{"compound": "H-passivated 2×1 Si(100) surface with each dimer atom capped by a single H", "system": "one impact of a neutral 25 eV Ar atom, incident along the normal, on a line that passes 0.35 Å from H 1.4 Å above the top and 0.28 Å from Si at the top, slab at 0 K, depths below the host's highest atom, negative above it", "method": "r²SCAN molecular dynamics", "remark": "one trajectory, not a mean", "depth of the projectile at t = 34.7 fs [Å]": -1.10, "depth of the projectile at t = 56.9 fs [Å]": -0.62, "depth of the projectile at t = 116.4 fs [Å]": -0.42, "depth of the projectile at t = 182.6 fs [Å]": -0.68, "depth of the projectile at t = 291.3 fs [Å]": -2.28, "depth of the projectile at t = 353.5 fs [Å]": -3.35}
{"compound": "bare W(100)", "system": "one impact of a neutral 25 eV He atom, incident along the normal, on a line that passes 1.36 Å from W at the top and 1.23 Å from W 1.5 Å below the top, slab at 0 K, at the moment of the greatest force on the projectile", "method": "r²SCAN molecular dynamics", "remark": "the slab is thin for this impact; one trajectory, not a mean", "projectile depth below the topmost host atom (negative if above) [Å]": 1.86}
{"compound": "adsorbate-free Pt(111)", "system": "one impact of a neutral 4 eV Xe atom, projectile launched 45° from the normal, aimed to miss one top-layer platinum atom by 0.44 Å and another by 1.89 Å, 0 K substrate, depths taken from the highest host atom, negative above it", "method": "r²SCAN molecular dynamics", "remark": "one trajectory, not a mean", "depth of the projectile at t = 167.4 fs [Å]": -2.02, "depth of the projectile at t = 173.4 fs [Å]": -2.04, "depth of the projectile at t = 245.4 fs [Å]": -2.77, "depth of the projectile at t = 281.4 fs [Å]": -3.22, "depth of the projectile at t = 317.4 fs [Å]": -3.67, "depth of the projectile at t = 389.4 fs [Å]": -4.56}